transition-state theory on ωB97M-V//r2SCAN+rVV10 run on amorphous SiO2 slab with a surface OH density of 4.1 nm⁻² after a single ligand exchange between Mo(NMe2)4 and O-H* giving O-Mo(NMe2)3* and Me2NH, H2 adsorbed, 1.45 nm² cell, gas at 10 Pa (remark: not checked against measurements; one patch of a glass that a learned potential made; the adsorbed molecule has a nearly broken bond; the slab has a lower form) finished: lg θ_eq for molecular adsorption at 250 °C, with no reactions considered = -13.0